DFT results

crystal; symmetry; case; functional; remark; surface energy [J/m²]
Heusler Fe₂VGa(331) surface; -; -; r2SCAN+rVV10; -; 2.7
Ba₄P₂S(010) surface; Cc, monoclinic; -; r2SCAN+rVV10; -; 0.8
Li4RhIrPd8Ag6In12; F-43m; (311) surface; r2SCAN+rVV10; -; 1.3
Tl₈TiO₆(123̄2) surface; R3̄, rhombohedral; -; r2SCAN+rVV10; -; 0.4
La2PtGe; P21/m; (20-1) surface; r2SCAN; -; 0.9
scrutinyite (lead dioxide); -; (110) surface plane, alternate slab termination; r2SCAN+rVV10; -; 1.2
SrLaMgTaO₆(112) surface; P2₁, monoclinic; -; r2SCAN; -; 1.4
LiAlSiTe₂Se₂(031) surface; C2, monoclinic; -; r2SCAN+rVV10; -; 0.5
Na₅Mg₁₀In₄GaTe₂₀(201) surface; P2₁, monoclinic; -; r2SCAN+rVV10; perhaps lowered by a distortion; 0.4
LiCaYMg₃N₄(011̄3) surface; P3m1, trigonal; -; r2SCAN+rVV10; -; 1.4
WPt₂(010) surface; Immm, orthorhombic; -; PBEsol; -; 2.7
GaTh2N2; P4/nmm; (001) surface; LDA; -; 0.9
Hf3As2; Pnma; (100) surface; r2SCAN; -; 1.6
Ag₃As₂O₇(010) surface; Pnma, orthorhombic; -; r2SCAN; -; 0.5
Ag₂Ir₂O₇(110) surface; Fd3̄m, cubic; -; r2SCAN; -; 1.3
1T-molybdenum disulfide(011̄2) surface; -; -; r2SCAN+D4; perhaps lowered by a distortion; 0.2
copper(II) nitrate (Cu(NO₃)₂); I4₁/a, tetragonal; (110) surface plane; r2SCAN+U+rVV10; perhaps lowered by a distortion; 0.4
W2Pt2C; R-3m; (0001) surface; r2SCAN; -; 1.7
ScHfPt₂(211) surface; Fm3̄m, cubic; -; r2SCAN; -; 1.5
Sr₄Bi₂Te(100) surface; I4̄2d, tetragonal; -; r2SCAN+rVV10; may be polar; 0.8
Y3ThCu8; Pmm2; (010) surface; r2SCAN; -; 1.4
In₂Ga₃AlAs₆(1̄11) surface; P1, triclinic; -; r2SCAN+rVV10; -; 0.9
Si₃₉C₄₁(001) surface; I4̄m2, tetragonal; -; r2SCAN; -; 3.1
Ba2P2S6; P-1; (001) surface; r2SCAN+rVV10; -; 0.3